Computed values

K2CaZn2Se4 (C2/m) by r2SCAN+rVV10 => conduction-band effective mass 0.26 m₀
Na2LiNpS4 (P2/m) by r²SCAN => conduction-band effective mass 7.80 m₀
SrMnGe (P4/nmm) by r²SCAN => conduction-band effective mass 0.47 m₀
NH4LiSO4 (Pna21) by r²SCAN => conduction-band effective mass 0.60 m₀
CdF6Mo (R-3, no. 148) by r2SCAN+U => conduction-band effective mass 29.00 m₀
Fr3LaO8P2 (P-3m1, no. 164) by r²SCAN => conduction-band effective mass 0.44 m₀
Ag2CsS4Ta (Ama2, no. 40) by r2SCAN+rVV10 => conduction-band effective mass 2.30 m₀
ORb2S2Zn2 (C2/m, no. 12) by r²SCAN => conduction-band effective mass 0.29 m₀
AcFrPo2 (R-3m, no. 166) by r2SCAN+rVV10 => conduction-band effective mass 0.47 m₀
C5H7N3O2 (P-1) by r2SCAN+rVV10 => conduction-band effective mass 3.20 m₀
Hg2O6PdPu (C2/m, no. 12) by r²SCAN => conduction-band effective mass 8.00 m₀
Dy3NTe3 (P2_1/c, no. 14) by r2SCAN+rVV10 => conduction-band effective mass 1.10 m₀
HfK2O6Sb2 (P-3m1, no. 164) by r2SCAN+rVV10 => conduction-band effective mass 0.82 m₀
merwinite (Ca3MgO8Si2) by r²SCAN => conduction-band effective mass 0.49 m₀
CeNa2S4Sr (P2/m, no. 10) by r²SCAN => conduction-band effective mass 27.00 m₀
CsF3Fe (C2/c, no. 15) by r2SCAN+U => conduction-band effective mass 33.00 m₀
AlO4ScZn (Imma, no. 74) by r²SCAN => conduction-band effective mass 0.41 m₀
C11H9AgClN3S (P-1) by r2SCAN+rVV10 => conduction-band effective mass 7.50 m₀
Cl2I (P1, no. 1) by r2SCAN+rVV10 => conduction-band effective mass 1.10 m₀
CoO8P2Sr (R-3, no. 148) by r2SCAN+U => conduction-band effective mass 18.00 m₀
Ca5N4Pu (C2/m, no. 12) by r²SCAN => conduction-band effective mass 3.60 m₀
Cl7Mn2Na2 (C2/m, no. 12) by r2SCAN+U+rVV10 => conduction-band effective mass 4.90 m₀
Sr3Th2NpN6 (C2/m) by r²SCAN => conduction-band effective mass 0.39 m₀
As2Ba2O9Te (P-1, no. 2) by r²SCAN => conduction-band effective mass 2.10 m₀